Compound & Method & Total energy change from the initial state [eV] \\
\hline
Si: the Si(001) surface with 1 Cl and 2 F added, and 1 Si removed, structure 9d264c & PBEsol & -0.54 \\